First-principles data

Calculations on a CoNi2Cu(110) slab (Pmm2, #25) (6.0 Å film) with DFT-PBEsol yield a density of states within about 0.2 eV of the Fermi level of 1.274 states/eV per atom, a spin polarisation near the Fermi level of -71.90 % and a largest spin moment on one atom of 1.776 μB.